Calculated properties

Within HSE06, Sr<sub>2</sub>Rh<sub>2</sub>GeSi in P4mm, #99 (-3% biaxial strain parallel to (001), zero out-of-plane strain) is found to have a theoretical band gap of 0.0 eV.
Within r2SCAN, Cd<sub>2</sub>LaRh in Cmcm, #63 (under uniaxial strain of +1% in the [010] direction) is found to have a volume of 23 Å³ per atom.
Within PET-OMAD-S (machine-learned potential), CuCdHgGaTe<sub>4</sub> in I-4, #82 is found to have a volume of 30 Å³ per atom.
Ni<sub>5</sub>Cu<sub>7</sub> in P3m1, #156 (+1.2% biaxial strain parallel to (0001)) was studied in PBEsol, where its net magnetic moment equals 0.2 μB per atom.
Within SevenNet-l3i5 (machine-learned potential), Cu<sub>2</sub>Ni<sub>3</sub>Sn<sub>2</sub> in C2/m, #12 (at 3 GPa) is found to have a volume of 16 Å³ per atom.
Sc<sub>5</sub>Bi<sub>4</sub>S in I4/mmm, #139 was studied in PET-OMat-S (machine-learned potential), where its shear modulus (Hill average) equals 28.53 GPa, its Young's modulus (Hill average) equals 73.74 GPa, its elastic constant C11 equals 92.15 GPa, its elastic constant C12 equals 57.88 GPa, its elastic constant C13 equals 27.06 GPa and its elastic constant C33 equals 124.3 GPa.
Cs<sub>4</sub>CdZnGe<sub>2</sub> in C2/m, #12 was studied in revTPSS, where its theoretical smallest direct gap equals 0.449 eV.
Within HSE06, AlNi<sub>6</sub>Ga in P4/mmm, #123 (remark: doubtful: it includes the strain energy of another functional's geometry) is found to have a formation energy of -0.4 eV per atom.